## glassy As2Se3, one NH3 molecule, in the limiting constriction of one cell, whose centre lies 2.03 Å from the nearest atom of the undistorted network, shortest contact 2.57 Å for H···Se
transition-state theory on r2SCAN+rVV10 results
remark: not checked against measurements; a learned potential made the glass; may hold only below about 10^4 Pa; a lower path may be missing; uncertain by an order of magnitude or more; a real film may be far more permeable
log10 of the permeability in mol/(m s Pa) (that cell's, dilute gas, 25 °C): -23.0

## non-crystalline Ga2O3, O atom (bonded to 3 Ga; 3.50 Å from the defect) at interstitial H (charge +1; as a hydroxyl; nearest metals Ga at 2.3 Å, Ga at 2.4 Å, Ga at 2.4 Å, Ga at 2.5 Å and Ga at 2.9 Å)
LAK on r2SCAN geometries results
remark: such values missed their lab check; a learned potential made the glass
quadrupole coupling C_Q of ¹⁷O: 5.96 MHz